a mean-field microkinetic model on r²SCAN+rVV10//rev-vdW-DF2 (worse than guessing on published processes) predicts that thermal atomic layer deposition of WSi2 on Si-terminated tetragonal WSi2(112) using W((CH3)3CN)2(N(CH3)2)2 followed by SiH2Cl2 (doses: 10 Pa for 2 s then 100 Pa for 10 s, with 5 s purges) (remark: this model missed its lab check; growth from the precursor alone may be false; the model has no sink for the precursor's carbon, so any that stays limits growth; some by-products' volatility is assumed; saturation is unsure, as dense layers rebuild the surface; no growth of WSi2, with solid Si3N4 favoured; that may be false, as this functional puts deposition too far uphill; not yet steady) has a net W gain per ALD cycle at a substrate temperature of 300 °C of 0.015 atoms/nm² and a net Si gain per ALD cycle at a substrate temperature of 400 °C of 0.00 atoms/nm². a mean-field microkinetic model on rev-vdW-DF2 (worse than guessing on published processes) predicts that thermal (plasma-free) ALD of W on W(110), WOF4 + CH3CH(CH3)OH chemistry (doses: 10 Pa for 2 s then 100 Pa for 10 s, with 5 s purges) (remark: this model missed its lab check; saturation is unsure, as dense layers rebuild the surface; no growth of W, with solid C favoured; that may be false, as this functional puts deposition too far uphill) has a net W gain per ALD cycle at a substrate temperature of 200 °C of 0.00 atoms/nm².